Compound; Symmetry; Method; Result
Bi₃Rh₄Sr₂; #64; r²SCAN; "absorption of a small sphere in water (400 to 700 nm) 22 μm²/μm³; absorption of a small sphere in water (700 to 1350 nm) 6.1 μm²/μm³"
B₆Lu₂Re; #55; r²SCAN; "electrons per atom (filled shells, Lu 5d) 2.2; band centre from the Fermi level (filled shells, Lu 5d) -3.84 eV; electrons per atom (filled shells, Lu 4f) 14; band centre from the Fermi level (filled shells, Lu 4f) -3.89 eV; electrons per atom (filled shells, Re 5d) 5.7; band centre from the Fermi level (filled shells, Re 5d) -2.76 eV"
Li₂O₄PdRb₂; #12; r²SCAN; "quadrupole coupling size (Li) 0.259 MHz; highest NQR line (Li) 0.130 MHz"
C₁₅H₁₀ClNO₂; #2; r2SCAN+rVV10 shifted to the HSE06 gap; "refractive index at 589 nm (at 4° from a) 1.72; refractive index at 589 nm (at 41° from c) 1.85; refractive index at 589 nm (at 34° from b) 2.20"